First-principles data

According to rev-vdW-DF2, a neutral selenium self-interstitial (Se_i) in indium selenide In3Se2 [Fdd2] (periodic cell with 30 atoms) has a density of states within about 0.4 eV of the Fermi level of 0.269 states/eV per atom.